- Ta₃NaO₈ [Pmmn]: r2SCAN (remark: doubtful: it includes the strain energy of another functional's geometry) energy of formation -3.0 eV per atom
- MgZn2N2 [P-3m1]: PW91 energy of formation -0.4 eV per atom